Calculated properties

- the gas-phase protolysis SiHCl(NH2)2 + NH3 → SiH(NH2)3 + HCl: ωB97M-V//ωB97X-D3(BJ) enthalpy change of the reaction at 298 K 43.3 kJ/mol, ΔG of reaction at 100 °C and 1 bar 47.7 kJ/mol, ΔG of reaction at 200 °C and 1 bar 48.7 kJ/mol, ΔG of reaction at 300 °C and 1 bar 49.4 kJ/mol, ΔG of reaction at 400 °C and 1 bar 50.0 kJ/mol
- the gas-phase ligand exchange Pt(CH3)2(cod) + Al(CH3)2Cl → Pt(CH3)(cod)Cl + Al(CH3)3, cod: 1,5-cyclooctadiene: r²SCAN-D4//ωB97X-D3(BJ) (remark: not checked against measurements) enthalpy change of the reaction at 298 K 51.9 kJ/mol
- the gas-phase abstraction Co(Me-amd)2 + OH → Co(CH3NC(CH3)NCH2)(Me-amd) + H2O, Me-amd: N,N'-dimethylacetamidinate: r²SCAN-D4//ωB97X-D3(BJ) (remark: the same calculation in ωB97M-V missed its lab check on transition metals' reaction enthalpies; spin-contaminated) enthalpy change of the reaction at 298 K -166.1 kJ/mol
- gas-phase reaction Ni(CH₂CHCH₂)₂ + CH₃SH → Ni(CH₂CHCH₂)(CH₃S) + CH₃CHCH₂: PBE0-D3(BJ)//ωB97X-D3(BJ) (remark: the same calculation in ωB97M-V missed its lab check on transition metals' reaction enthalpies) enthalpy change of the reaction at 298 K 10.7 kJ/mol